{"compound": "Al at the Σ5 (310)[001] symmetric tilt grain boundary in fcc Rh", "system": "one solute atom per 0.91 nm²", "method": "DFT-r2SCAN", "remark": "not checked against measurements", "surface segregation energy from a substitutional site in bulk Rh, solute left at its as-cleaved site (negative if bound) [eV]": -0.06}